near-interface V_Ga at Al2O3/Ga-terminated GaAs(001), d = 0.1 Å from interface 1 on the GaAs side, upper GaAs (001) face with cation termination contacting Al2O3, 2×As + 3×O coordination
functional: DFT-HSE06
remark: one site in one model; includes a wider rearrangement of the stack; the defect moves or rebonds away from this site; not converged with the cell's size; this method missed its lab check
Fermi level position above the GaAs VBM where the stable charge state changes between +1 and -1: 0.24 eV
E_CBM(GaAs) − ε(+1/-1): 1.00 eV
defect level (+1/-1) above EV of a-Al2O3: 3.01 eV
(+1/-1) charge transition level below the CBM of amorphous Al2O3: 2.43 eV

interstitial H near the interface of HfO2 on Ga-terminated GaAs(001), 5.4 Å into the GaAs from interface 2, the lower cation-terminated (001) face of GaAs against HfO2, bonded to 1 As + 1 Ga at charge +1, bonded to 1 Ga at charge -1
functional: DFT-HSE06
remark: one site in one model; a metastable level; its depth differs with its charge; this method missed its lab check
Fermi level position above the GaAs VBM where the stable charge state changes between 0 and -1: 0.46 eV
E_CBM(GaAs) − ε(0/-1): 0.79 eV
defect level (0/-1) above EV of a-HfO2: 2.68 eV
(0/-1) charge transition level below the CBM of amorphous HfO2: 2.88 eV

V_As near the In0.5Ga0.5P/GaAs(001) interface, with the In0.5Ga0.5P pseudomorphic, 7.7 Å from interface 1 on the GaAs side, site with 4 Ga neighbors
functional: DFT-HSE06
remark: one site in one model; this method missed its lab check
Fermi level position above the GaAs VBM where the stable charge state changes between +1 and -1: 0.68 eV
E_CBM(GaAs) − ε(+1/-1): 0.56 eV
Fermi level position above the In0.5Ga0.5P VBM where the stable charge state changes between +1 and -1: 1.04 eV
E_CBM(In0.5Ga0.5P) − ε(+1/-1): 0.72 eV